Computed values

A Zn atom (bonded to 4 O; 3.88 Å from the defect) at interstitial H (charge +1; as a hydroxyl; nearest metals Zn at 2.3 Å, Zn at 2.3 Å, Zn at 2.6 Å, Zn at 2.6 Å and In at 2.8 Å) in amorphous-phase InGaZnO4 was studied in HSE06 on r2SCAN geometries (remark: such values missed their lab check; a learned potential made the glass), where its ⁶⁷Zn quadrupolar coupling constant C_Q equals 20.2 MHz.
GeH4 adsorbed on dried amorphous SiO2, with strained, exposed Si and 1.4 free OH per nm² (1.45 nm² cell) was studied in transition-state theory on optB88-vdW//r2SCAN+rVV10 (remark: not checked against measurements; one patch of a glass that a learned potential made; the slab has a lower form), where its activation energy for molecular desorption from the Arrhenius equation at 250 °C equals 0.30 eV, its decadic logarithm of the molecular desorption rate constant in s⁻¹ at 150 °C equals 10.4, its decadic logarithm of the molecular desorption rate constant in s⁻¹ at 250 °C equals 11.1, its decadic logarithm of the molecular desorption rate constant in s⁻¹ at 350 °C equals 11.6 and its decadic logarithm of the molecular desorption rate constant in s⁻¹ at 450 °C equals 11.9.
Within HSE06 on r2SCAN+rVV10 geometries, a substrate-free HfO2 film 6 cation layers thick, cut parallel to the (001) plane of the non-polar Pbcn crystal (indexed on a 4.9 × 5.7 × 5.2 Å cell, bare) (remark: not checked against measurements; the k-mesh can miss a band edge) is found to have an average ionization potential of the two surfaces of 7.57 eV, an E_vac − E_CBM averaged over both faces of 2.44 eV and a computed bandgap energy (counting any surface states) of 5.13 eV.
The band of the Ru-B stretch of B bonded to two Cl and three Ru (mixed with the skeletal bend at B bonded to two Cl and three Ru; one mode per cell) at the reacting site after the step BCl3 → BCl2* + Cl* on pristine Ru(0001) (1.0 nm² cell) was studied in r2SCAN+rVV10 (remark: the product may have lower forms), where its average bond length for the stretching mode equals 2.186 angstrom, its Cartesian interatomic force constant along the bond equals 4.1 eV/Å² and its share of the assigned vibration in the band equals 57 %.
Within rev-vdW-DF2, the dissociation of adsorbed CH3CH2C(O)CCHC into adsorbed CH3CHC(O)CCHC and H on Mo(110) is found to have a dTS(C-H), breaking bond of 1.45 angstrom, an abs(ν_imag) at the TS, rigid slab of 814 cm⁻¹, a net Bader charge of the adsorbate at the transition state of -2.13 e and a ZPE correction to the forward barrier of -0.14 eV.
H2 adsorbed on H-terminated Si(111), with one H on each top Si atom (coverage 0.87 per nm², intact) was studied in ωB97M-V//r2SCAN+rVV10 (remark: not checked against measurements), where its binding energy to the surface (negative if bound) equals -0.03 eV.